DFT results

ScMoNi6 (space group Pmm2) / r²SCAN / CIE L* 82 / redness (a*) 1 / CIELAB b* 1 / chroma in the CIE L*a*b* colour space 1
TiTa2Ru5B2 (space group P4/mbm), 99Ru Mössbauer spectrum / r²SCAN / mean isomer shift δ with respect to metallic ruthenium -0.11 mm/s
CsLiFe$_2$Br$_8$ (space group #12) / r2SCAN+U+rVV10 / size of the Li NMR quadrupolar coupling C$_Q$ 0.032 MHz / highest Li NQR frequency 0.018 MHz / principal component of the electric field gradient at the iron site -1.31 ×10²¹ V/m² / EFG asymmetry parameter η at the Fe site 0.59
Ca$_2$PdAuAl$_4$ (space group #38) / r²SCAN / principal component of the electric field gradient at the palladium site 4.57 ×10²¹ V/m² / EFG asymmetry parameter η at the Pd site 0.42 / size of the Pd NMR quadrupolar coupling C$_Q$ 73.0 MHz / highest Pd NQR frequency 21.2 MHz
Ba$_7$In(BO$_3$)$_6$ (space group #148) / r²SCAN / electronic density of states at the Fermi level N(E$_F$) 0.38 per eV per atom
Sr$_2$Ca$_2$Zn$_3$ (space group #166) / r²SCAN / shear modulus 15.1 GPa / Young's modulus E 37.4 GPa / Poisson's ratio (μ) 0.24 / crystallographic density D$_x$ 3.50 g/cm^3 / bulk modulus of elasticity 23.7 GPa / universal anisotropy index A^U 0.09
BaMnSnS$_4$ (space group #43) / r2SCAN+rVV10 / abs(m$_{spin}$) on Mn (SOC) 4.17 μB
Ba$_3$CrZr$_2$O$_9$ (space group #12) / r2SCAN+U / minimum Cr–O interatomic distance 1.92 Å / minimum Zr–O interatomic distance 2.08 Å / minimum Ba–O interatomic distance 2.84 Å
Na$_2$Ca$_2$F$_7$ (space group #115) / HSE / computed minimum direct band gap 1.79 eV
Ca$_2$PtGa$_6$ (space group #164) / r²SCAN / electronic density of states at the Fermi level N(E$_F$) 0.39 per eV per atom
Ti5Cu2Ga5 (space group C2/m) / r²SCAN / magnetization M 0.00 μ_B/atom
Hf5RuRh4 (space group P4/mmm) / r²SCAN / mean Bader effective charge Q$_B$ of Hf 1.60 e / mean Bader effective charge Q$_B$ of Ru -1.60 e / mean Bader effective charge Q$_B$ of Rh -1.61 e
C22H10O4 (space group P-1) / r2SCAN+SOC / r2SCAN-calculated gap including spin-orbit effects 1.91 eV
ZrAuAl (space group #189) / r²SCAN / size of the Al NMR quadrupolar coupling C$_Q$ 3.21 MHz / highest Al NQR frequency 0.935 MHz
Nb$_2$MoTe$_4$Se$_2$ (space group #160) / r2SCAN+rVV10 / computed bandgap energy 0.00 eV
Rb$_2$PdICl$_3$ (space group #38) / r2SCAN+rVV10 shifted to the HSE06 gap / refractive index at 589 nm for light polarized along a 1.68 / refractive index for 589 nm light polarised parallel to the b-axis 1.94 / c-axis refractive index at 589 nm 2.05
Ca2Zn5Al3 (space group P-4m2) / r²SCAN / mean Bader atomic volume of calcium 14.6 Å³ / mean Bader atomic volume of zinc 20.8 Å³ / mean Bader atomic volume of aluminum 19.9 Å³
tetragonal Er1 Ni4 P2 (space group #136) / r²SCAN / volume-normalized absorption cross section of a small nanosphere in water (400–700 nm) 21 μm²/μm³ / volume-normalized absorption cross section of a small nanosphere in water (700–1350 nm) 6.3 μm²/μm³
Li2SrCeF8 (space group I-4) / r²SCAN / ΔH$_f$ -3.80 eV atom⁻¹
C$_{16}$H$_{24}$CaN$_6$O$_{10}$S$_4$ (space group #2) / r2SCAN+rVV10 / m$_e$* 17.00 m_0
AgAuNb$_2$Se$_4$ (space group #164) / r²SCAN / interband contribution to ε$_2$ at 3 eV 11 / interband contribution to ε$_2$ at 5 eV 11
Lu$_7$YO$_{12}$ (space group #24) / r²SCAN / VB1–VB2 splitting 0.00 eV
TaNiSi (space group Pnma) / r²SCAN / mean Bader effective charge Q$_B$ of Ta 1.21 e / mean Bader effective charge Q$_B$ of Ni -0.67 e / mean Bader effective charge Q$_B$ of Si -0.55 e
Cu2NiO4 (space group Fdd2) / r2SCAN+U / minimum Cu–O interatomic distance 1.81 Å / minimum Ni–O interatomic distance 2.01 Å